Simulation summary

Calculations on a Zn atom (bonded to 5 O; 3.68 Å from the defect) at an O vacancy holding one H (charge +1; as H on metal; the missing O was bonded to 2 In, 1 Ga and 1 Zn; nearest metals In at 2.0 Å, Zn at 2.1 Å, In at 2.4 Å, Ga at 3.0 Å and Ga at 3.3 Å) in amorphous In-Ga-Zn oxide (In:Ga:Zn = 1:3:2) with LAK on r2SCAN geometries (remark: such values missed their lab check; a learned potential made the glass) yield a ⁶⁷Zn NQCC (C_Q) of 27.6 MHz. Calculations on one H atom on free-standing graphene with a Stone-Wales defect (at the transition state for passing through) with r2SCAN+rVV10 (remark: bonds of the sheet break open) yield a harmonic frequency of the adsorbate's highest mode (frozen substrate) of 3543 1/cm, a 2nd highest harmonic wavenumber of the guest with the sheet frozen of 1251 1/cm and a 3rd highest normal-mode wavenumber of the guest with the substrate frozen, imaginary modes negative of -225 1/cm. With r2SCAN with HSE06 band edges, we obtain for the Sn_La defect in cubic lanthana (lattice site of multiplicity 8 and Wyckoff letter a, bonded to 6 O, bond lengths averaging 2.45 Å) (remark: a further charge may be stable; this method missed its lab check) a q_max (stable charge states) of 1 e and a lower limit of the stable charge states of -3 e. Calculations on the reaction PCl3(g) → PCl2* + Cl* (dissociative adsorption) at two bonded surface atoms (bare Ge and bare Ge) on otherwise H-covered Ge(110) (1.36 nm² cell) with transition-state theory on RPBE//r2SCAN+rVV10 (remark: r2SCAN+rVV10 missed its lab check on barriers; a lower path may exist) yield a log10 of the reaction rate per free site in s⁻¹ from the gas at 1 Torr and 300 °C of -5.4, a log10 of the reaction rate per free site in s⁻¹ from the gas at 1 Torr and 400 °C of -4.4 and a log10 of the reaction rate per free site in s⁻¹ from the gas at 1 Torr and 500 °C of -3.6. Calculations on H₂* → 2 H* on F-precovered Ir(211) (14.6 F/nm²) (slab cell with a surface area of 1.09 nm²) with harmonic transition-state theory on rev-vdW-DF2 (remark: this method missed its lab check on clean surfaces' barriers; the layer has a lower arrangement that the search missed; the layer rearranges into a higher form than its reference, and a lower one may exist; getting through the layer probably has a higher barrier) yield a log10 of the forward rate coefficient in s⁻¹ at 200 °C of 8.0, a log10 of the forward rate coefficient in s⁻¹ at 300 °C of 8.3, a log10 of the forward rate coefficient in s⁻¹ at 400 °C of 8.5 and a log10 of the unblocked reaction probability per gas-surface encounter at 300 °C (no blocking by the layer) of -3.1. With r2SCAN with semicore states, we obtain for an In atom (bonded to 6 O at 2.11 to 2.59 Å) in a-In₂O₃ (undefected host, quenched structure no. 5) (remark: such values missed their lab check, which had only other elements; a learned potential made the glass) a ¹¹⁵In C_Q of -237 MHz. Calculations on P-for-Ir substitution at the coincidence-site-lattice interface of IrAl(110) with O-terminated α-quartz SiO₂(0001) (one solute atom per 1.27 nm², with SiO₂ strained 1.4% and -0.6% to fit a 10:6 surface-cell match at 0° rotation) with r2SCAN meta-GGA (remark: not checked against measurements; an idealized interface, with no sites tried inside the SiO2; the partner has distorted; the host has moments that may be an artifact; the fracture surfaces are metastable; a lower, rearranged form isn't counted; the conductor would break within itself first; the bare oxygen-rich face may have a lower form) yield a substitutional-solute segregation energy to the IrAl fracture surface from bulk IrAl (negative for favorable segregation) of -5.30 eV. Calculations on a nearest-neighbor Ge_Al–V_N pair in aluminum nitride (AlN) (charge +1, spin 1/2, about Cs symmetry, nucleus: N with 3 Al at 1.89 to 1.91 Å and 1 Ge at 1.93 Å, 1.93 Å from the atom with the most spin) with HSE06 hybrid DFT yield an integrated p spin density inside the atomic PAW sphere of 0.037 electrons.